First-principles data

a single Ag adatom at an A step (with a square microfacet) of Pd(111)
functional: PBEsol
energy at the step's foot relative to the terrace: -0.672 eV